Calculated properties

When ordered Cd0.5Hg0.25Zn0.25Se in No. 38 is calculated with r2SCAN, the frequency of the lowest Γ-point optical mode (negative values denote imaginary frequencies) is 19.30 cm⁻¹, the average lattice thermal conductivity at 300 K is 1.470 W m-1 K-1 and the isotropic average of the lattice thermal conductivity tensor at 300 K in the absence of isotopic disorder is 1.482 W m-1 K-1.
When Mo2Ta2W3 in No. 166 is calculated with PET-MAD-S 1.6 (machine-learned potential), the frequency of the lowest Γ-point optical mode (negative values denote imaginary frequencies) is 116.4 cm⁻¹.